Computed values

[r2SCAN+rVV10] ZnCO3·5H2O [P21/c]: net magnetic moment μ = 0.0 μB/atom
[DFT-r2SCAN] VHfAlO6 [No. 5]: theoretical band gap = 3.0 eV
[DFT-r2SCAN] GaLuO [No. 14]: E_form = -2.3 eV per atom
[r2SCAN+U] Fe4GeO8 [No. 160]: stabilisation energy of the lowest-energy order found (collinear or non-collinear) with respect to the candidate's own magnetic order = 17.9 meV per magnetic atom, noncollinear stabilization energy with the crystal structure held fixed = 22.0 meV per magnetic atom, spin-spin angle θij of the nearest noncollinear pair = 121 deg, noncollinear (NCL) energy gain ΔE vs. the lowest collinear (CL) state = 17.9 meV per magnetic atom, energy gain of noncoplanar order over the lowest coplanar or collinear state = 0.0 meV per magnetic atom, stabilisation of the most favourable collinear or non-collinear magnetic structure with respect to FM = 209 meV per magnetic atom
[DFT-r2SCAN] WInO [No. 147]: atomic volume = 17 Å³ per atom
[DFT-HSE06] Ba2TiO4 [I4/mmm]: theoretical minimum vertical gap between the valence and conduction bands = 3.47 eV, theoretical band-gap energy (incl. SOC) = 3.28 eV
[r2SCAN+rVV10] ZrGaAuO4 [No. 12]: E_form = -2.3 eV per atom
[DFT-r2SCAN] BaHfTe2 [P63/mmc]: ρ_calc = 7.62 g/cm^3, decomposition energy ΔEd (compound minus competing phases) = 333 meV atom⁻¹, cohesive energy per atom = 4.37 eV per atom, N(EF) = 0.16 per eV per atom